Calculated properties

According to r2SCAN with half a core hole, an O atom (neighbours Zn at 1.98 Å (which has 4 O), In at 2.05 Å (4 O), In at 2.22 Å (6 O); 2.28 Å from the defect) at an O vacancy (charge +2; the missing O was bonded to 3 In and 1 Zn; nearest metals Zn at 2.1 Å, In at 2.2 Å, In at 2.4 Å, In at 2.6 Å and In at 3.5 Å) in a-InGaZnO (In:Ga:Zn = 2:1:3) (spectral broadening 1 eV, measured ZnO peak used as the energy calibration standard) (remark: not checked against measurements; a learned potential made the glass; includes a lasting rearrangement of the glass) has an oxygen K-edge photoabsorption cross section at peak 1 of 4 of 0.87 Mb, an oxygen K-edge photoabsorption cross section at peak 2 of 4 of 1.28 Mb, an O K-edge NEXAFS cross section at the 3rd of 4 maxima of 0.74 Mb and a peak absorption cross section σ_peak at the oxygen K edge (4th peak out of 4) of 0.47 Mb.
According to r2SCAN with half a core hole, an O atom (neighbours Ga at 1.93 Å (which has 5 O), In at 2.11 Å (6 O), In at 2.27 Å (6 O)) in amorphous In-Ga-Zn oxide (In:Ga:Zn = 1:4:1) (defect-free, quenched sample 2, 1 eV broadening, energy scale calibrated to ZnO's measured peak) (remark: not checked against measurements; a learned potential made the glass) has an oxygen K-edge photoabsorption cross section at peak 1 of 4 of 0.96 Mb, an oxygen K-edge photoabsorption cross section at peak 2 of 4 of 0.89 Mb, an O K-edge NEXAFS cross section at the 3rd of 4 maxima of 0.57 Mb and a peak absorption cross section σ_peak at the oxygen K edge (4th peak out of 4) of 0.53 Mb.
According to r2SCAN with half a core hole, an O atom (neighbours Ga at 1.89 Å (which has 5 O), In at 2.16 Å (5 O), In at 2.26 Å (5 O), In at 2.26 Å (6 O)) in amorphous InGaZnO4 of low density (5.24 g/cm³) (defect-free, quenched sample 6, 1 eV broadening, energy scale calibrated to ZnO's measured peak) (remark: not checked against measurements; a learned potential made the glass) has an oxygen K-edge photoabsorption cross section at peak 1 of 2 of 0.95 Mb and an oxygen K-edge photoabsorption cross section at peak 2 of 2 of 1.17 Mb.
According to r2SCAN with a full core hole, an O atom (neighbours In at 2.01 Å (which has 5 O), In at 2.08 Å (5 O), In at 2.09 Å (6 O)) in amorphous indium zinc oxide with an atomic In:Zn ratio of 5:1 (pristine, quenched model 1, 1 eV broadening, energies calibrated against the measured ZnO peak) (remark: not checked against measurements; a learned potential made the glass) has an oxygen K-edge photoabsorption cross section at peak 1 of 4 of 1.08 Mb, an oxygen K-edge photoabsorption cross section at peak 2 of 4 of 0.86 Mb, an O K-edge NEXAFS cross section at the 3rd of 4 maxima of 0.47 Mb and a peak absorption cross section σ_peak at the oxygen K edge (4th peak out of 4) of 0.38 Mb.
According to r2SCAN with half a core hole, an O atom (neighbours Ga at 1.92 Å (which has 4 O), Zn at 1.93 Å (4 O), Zn at 2.10 Å (4 O), Zn at 2.13 Å (4 O)) in amorphous Ga-Zn oxide (Ga:Zn = 1:5) (defect-free, quenched sample 5, 1 eV broadening, energy scale calibrated to ZnO's measured peak) (remark: not checked against measurements; a learned potential made the glass) has an oxygen K-edge photoabsorption cross section at peak 1 of 2 of 1.14 Mb and an oxygen K-edge photoabsorption cross section at peak 2 of 2 of 0.67 Mb.
At the r2SCAN with half a core hole level, an O atom (of a hydroxyl; neighbours In at 2.25 Å (which has 6 O), In at 2.29 Å (6 O), In at 2.30 Å (6 O); H at 0.983 Å; 0.98 Å from the defect) at interstitial H (charge +1; as a hydroxyl; nearest metals Zn at 2.4 Å, In at 2.5 Å, In at 2.6 Å, In at 2.7 Å and Zn at 2.8 Å) in amorphous indium zinc oxide with an atomic In:Zn ratio of 2:1 (spectral broadening 1 eV, measured ZnO peak used as the energy calibration standard) (remark: not checked against measurements; a learned potential made the glass) shows an oxygen K-edge photoabsorption cross section at peak 1 of 3 of 1.17 Mb, an oxygen K-edge photoabsorption cross section at peak 2 of 3 of 1.26 Mb and an O K-edge NEXAFS cross section at the 3rd of 3 maxima of 0.45 Mb.
At the r2SCAN with a full core hole level, the mean spectrum of 8 random O atoms in amorphous indium gallium oxide with an atomic In:Ga ratio of 2:1 (pristine, quenched model 1, 1 eV broadening, energies calibrated against the measured ZnO peak) (remark: not checked against measurements; a learned potential made the glass) shows an oxygen K-edge photoabsorption cross section at peak 1 of 3 of 0.90 Mb, an oxygen K-edge photoabsorption cross section at peak 2 of 3 of 0.84 Mb and an O K-edge NEXAFS cross section at the 3rd of 3 maxima of 0.36 Mb.
According to LAK with a full core hole on r2SCAN geometries, an O atom (of a hydroxyl; neighbours In at 2.21 Å (which has 6 O), In at 2.25 Å (6 O), In at 2.30 Å (6 O); H at 1.018 Å; 1.02 Å from the defect) at interstitial H (charge +1; as a hydroxyl; nearest metals In at 2.5 Å, In at 2.6 Å, In at 2.6 Å, In at 2.7 Å and Ga at 2.8 Å) in a-InGaZnO (In:Ga:Zn = 4:1:1) (spectral broadening 1 eV, measured ZnO peak used as the energy calibration standard) (remark: not checked against measurements; a learned potential made the glass) has an oxygen K-edge photoabsorption cross section at peak 1 of 2 of 0.89 Mb and an oxygen K-edge photoabsorption cross section at peak 2 of 2 of 1.24 Mb.